First-principles data

Within r2SCAN+rVV10, TaYF8 [#89] is found to have a theoretical band-gap energy of 4.97 eV.

Within PBEsol+DMFT at 600 K with a fixed double counting, paramagnetic, Fe4SrC3 [#123] (double counting: fixed, bands: pbesol, kelvin: 600) is found to have an Eg (DMFT, paramagnetic) of 0.0 eV, a DFT+DMFT mass enhancement factor of 1.83, a DMFT electronic specific heat coefficient per formula unit of 51.1 mJ/(mol K²), a maximum persistent local magnetic moment along one axis in the paramagnetic state (DMFT) of 0.66 μ_B and a max. local √⟨m_z²⟩ (DMFT) of 1.87 μ_B.

Within r2SCAN with spin-orbit coupling in second variation, Hf3TaFe8 [P3m1] is found to have an orbital contribution μL to the moment of the most magnetic atom in r²SCAN of 0.041 μ_B.

The (100) surface of LuCuO3 [Pnma] was studied in r2SCAN+U, where its surface energy σ equals 1.21 J/m².